Calculated properties

At the RPBE+U level, ordered Ba0.5Sr0.5ZrO3 [P4/mmm] shows an effective mass of electrons of 0.50 m_e.

According to r2SCAN meta-GGA, nitratine (nitrate of soda) (+1% uniaxial strain along [11-20]) has an effective mass of electrons of 2.52 m_e.

According to DFT (PBE), Zn5S2Se3 [I-4m2] (+0.5% biaxial strain in the (100) plane) has an effective mass of electrons of 0.12 m_e.

At the DFT (PBE) level, ordered Ti0.5Zr0.5GeO4 [I-4m2] (on the lattice of HfZrGe2O8) (remark: doubtful) shows an effective mass of electrons of 4.04 m_e.

According to rev-vdW-DF2, ferroelectric orthorhombic hafnium(IV) oxide has an effective mass of electrons of 1.79 m_e.

According to mBJ, clinoenstatite (MgSiO3) [P21/c] (+1.6% biaxial strain in the (010) plane) has an effective mass of electrons of 0.49 m_e.

According to r2SCAN meta-GGA, CdGeSTe [R3m] has an effective mass of electrons of 0.23 m_e.

According to DFT (PBEsol), B2PN [P-4m2] (-2.4% biaxial strain in the (001) plane) (remark: doubtful: the gap is so narrow that the bands may be inverted) has an effective mass of electrons of 0.20 m_e.